First-principles data

Formula & Case & Functional & Remark & Result \\
\hline
unsupported 6-cation-layer ZrO2 (100) slab cleaved from the antipolar Pbca phase & orientation given for a 10.1 × 5.3 × 5.1 Å bulk cell, each surface carrying 2 adsorbed H2O per 27 Å² & LDA on r2SCAN+rVV10 geometries & not checked against measurements & E_rel w.r.t. monoclinic P21/c bulk and H2O(g) at 0 K -91.8 meV per cation; E_rel of the parent crystal (reference: bulk monoclinic P21/c) 26.4 meV per cation \\
m-HfO2 (110) slab in vacuum (P21/c, 8 cation layers) & 2 H2O(ads) per side per cell, cell area 38 Å² & r2SCAN+rVV10 & not checked against measurements & E_rel w.r.t. monoclinic P21/c bulk and H2O(g) at 0 K 91.6 meV per cation \\
a free-standing (-101) film of 8 cation layers cut from monoclinic (P21/c) Hf0.5Zr0.5O2 & Hf and Zr in alternate planes, with 2 H2O taken up on each face per 35 Å² cell & r2SCAN+rVV10 & not checked against measurements & E_rel w.r.t. monoclinic P21/c bulk and H2O(g) at 0 K 62.5 meV per cation \\